Computed values

* Nb self-diffusion along the Σ3 (111)[1-10] symmetric tilt grain boundary in bcc Nb: PBEsol (remark: the same calculation in r2SCAN missed its lab check; the interface's composition is only metastable; a lower structure of the clean boundary exists) E_m^vac along [1-10] for Nb 0.29 eV, E_m^vac along [11-2] for Nb 0.29 eV, diffusion barrier of the Nb self-interstitial along [1-10] 1.11 eV, diffusion barrier of the Nb self-interstitial along [11-2] 1.11 eV